Formula; System; Method; Remark; IAO partial charge on O in the ground state [e]
HfO2/nitrided SiO2 on Si(001); "O atom (bonded to 2 Hf at 1.90 to 1.94 Å with an angle of 159°; 1.0 Å into the amorphous HfO2 from the SiO2/HfO2 interface nearest the channel's lower face) in a stack"; HSE06 hybrid DFT; one small model of the interface; -0.69
SiO2 on Si(001) (model 2); "O atom (bonded to 2 Si at 1.62 to 1.64 Å with an angle of 130°; 2.6 Å from the defect's centre; 0.2 Å into the Si from the interface) at interstitial H (charge 0; spin moment 1 μB; 1.9 Å into the Si from the interface) in a stack"; HSE06 hybrid DFT; one small model of the interface; -0.91